Calculated properties

Ba4PdAg2 [C2/m] was studied in DFT-r2SCAN, where its ⟨q$_{Bader}$⟩(Ba) equals 0.93 e, its ⟨q$_{Bader}$⟩(Pd) equals -1.64 e and its ⟨q$_{Bader}$⟩(Ag) equals -1.04 e. orthorhombic Cs$_2$LiAsO$_4$ [Cmc2$_1$] was studied in DFT-r2SCAN, where its electron mass parallel to the b-axis equals 0.40 m₀, its m$_e$*[001] equals 0.47 m₀ and its electron m* (∥ a) equals 0.49 m₀. cubic TaNb$_2$W [Fm-3m] was studied in DFT-r2SCAN, where its C$_{abs}$/V of a small sphere in water (400–700 nm) equals 12 μm²/μm³ and its C$_{abs}$/V of a small sphere in water (700–1350 nm) equals 5.4 μm²/μm³. monoclinic CuMgF$_5$ [C2/c] was studied in DFT-r2SCAN, where its electron effective mass m$_n$* (density of states) equals 9.2 m₀, its effective density of states in the conduction band at 300 K equals 7.1e+20 cm^-3, its spacing of the two lowest conduction bands in the spin channel of the CBM equals 0.00 eV, its hole effective mass m$_p$* equals 11 m₀, its hole density-of-states effective mass equals 15 m₀ and its VB effective density of states at 300 K equals 1.5e+21 cm^-3. Within r²SCAN with spin–orbit coupling, orthorhombic Ga$_2$SnTe$_4$ [Cccm] is found to have a spin splitting ΔE$_{VB}$ of 0.00 meV, a spin-splitting parameter α of the valence band of 0.00 eV Å, a conduction-electron spin splitting of 0.00 meV and a SOC-induced spin-splitting parameter α (conduction band) of 0.00 eV Å. orthorhombic La$_3$CuAg [Cmcm] was studied in DFT-r2SCAN, where its avg. Bader vol. (La) equals 28.7 Å^3, its avg. Bader vol. (Cu) equals 27.1 Å^3 and its avg. Bader vol. (Ag) equals 30.4 Å^3. Within DFT-r2SCAN, monoclinic SrCoN$_3$ [C2/m] is found to have a bulk/shear modulus ratio of 3.38, a longitudinal sound velocity of 4.41 km s⁻¹, a v$_t$ of 2.03 km s⁻¹, a mean sound velocity v$_m$ of 2.29 km s⁻¹, a Debye temperature θ$_D$ of 267 K and an amorphous limit of the lattice thermal conductivity of 0.72 W m-1 K-1. Within r²SCAN+U+rVV10, MoBr2Cl [Pmmn] is found to have a T$_{MF}$ of 629 K, a Curie–Weiss temperature of -676 K, a bandwidth of the spin-wave dispersion of 104 meV and a highest magnon speed of 50 km s⁻¹.